| Crystal | Case | Method | Remark | Result |
|---|---|---|---|---|
| Rh(111) + 5.4 N/nm² (adsorbed on the bare surface) | periodic surface cell, 0.75 nm² in area | r2SCAN+rVV10 | r2SCAN+rVV10's magnetism here may be an artefact; this method missed its lab check on level shifts | E_vac − E_F 5.80 eV; ΔWF vs. unmodified surface 0.56 eV |
| rearranged form of amorphous SiO2 with free OH, after adsorbing 0.7 HCl per nm² | reaction HCl(g) → HCl(surface, split or whole), 1.45 nm² cell | RPBE//r2SCAN+rVV10 | not checked against measurements; a rebuilt layer, which a real surface needn't reach; its edge-sharing tetrahedra may be unusually reactive; one patch of a glass that a learned potential made | mean ΔE_rxn from zero up to this coverage -1.65 eV |
| α-AlF3(01-12) with one added AlF3 unit | ligand transfer F* + TiCl4 → Cl* + TiFCl3, which hands Cl to the added Al atom (originally bonded to 5 F; already with 1 Cl in place of as many F), 1.92 nm² cell | r2SCAN+rVV10 | not checked against measurements | pre-reaction adsorption energy, negative for a bound state -1.65 eV; ΔE (separated reactants → separated products) 0.35 eV; ΔE from separated reactants to adsorbed products, prior to desorption -1.51 eV; desorption energy of the product molecule 1.87 eV |
| decomposition of surface-bound Si3H8 to surface-bound SiH3SiHSiH3 and H on Si-terminated IrSi(011) (b < a < c) bearing an F precoverage of 5.1 per nm² | slab area 1.57 × 10⁻¹⁴ cm² per cell | rev-vdW-DF2 | not checked against measurements; an adsorbed state may be short-lived; it may split as it lands; a bond is so stretched that an adsorbate may be little more than its pieces | reaction energy at infinite separation of the adsorbed species -1.92 eV |
| hydroxylated wurtzite ZnO(10-10), with 3.0 terminal OH, 3.0 bridging OH and 3.0 H2O per nm² of surface | surface O atom (bonded to H and Zn, and to Hf of the adsorbate; accepting an H bond from O; 0.1 Å above the adsorbate-free surface's top heavy atom) beside the adsorbed product of the step O-H* + Hf(NMe2)4 → O-Hf(NMe2)3* + HNMe2, adsorbed at a surface density of 0.75 × 10¹⁴ per cm² | HSE06 ΔSCF on r2SCAN+rVV10 geometries | its lab check passed, but had no case like this; the product may have lower forms | BE(O 1s) relative to E_vac of the surface prior to adsorption (single-line experimental calibration) 536.70 eV; E_B(O 1s) − E_B(substrate O 1s) 1.75 eV |
| an O vacancy with added H near the interface of amorphous ZrO2 on amorphous SiO2 | 0.3 Å into the amorphous ZrO2 from interface 1 | HISS | one site in one model; a metastable level in HSE06; the glass itself may hold the carrier; the same calculation in HSE06 missed its lab check | E_t − E_v (+1/0), a-ZrO2 5.15 eV |
| amorphous In-Ga-Zn oxide (In:Ga:Zn = 3:1:1) | In atom (bonded to 6 O; 2.99 Å from the defect) at interstitial H (charge -1; as a hydroxyl; nearest metals Ga at 2.4 Å, Ga at 2.4 Å, In at 3.0 Å, In at 3.0 Å and Zn at 3.3 Å) | LAK on r2SCAN geometries | such values missed their lab check, which had only other elements; a learned potential made the glass; metals trap two of the electrons, and in HSE06 such forms are almost never as stable as charge +1; includes a lasting rearrangement of the glass | ¹¹⁵In quadrupolar coupling constant C_Q -158 MHz |
| baddeleyite-type HfO2 | Lu_Hf-Cu_i complex, charge +1, spin 1/2, about C1 symmetry, nucleus: O with 1 Cu at 1.92 Å and 3 Hf at 2.14 to 2.21 Å, 1.92 Å from the atom with the most spin | PBEsol on HSE06 geometries | - | ¹⁷O A_iso -34.5 MHz; ¹⁷O anisotropic HFCC A_aniso (A∥ = A_iso + 2A_aniso) -18.7 MHz; ¹⁷O quadrupolar coupling constant C_Q -3.57 MHz; integrated spin magnetization in the atom's Voronoi volume 0.112 electrons |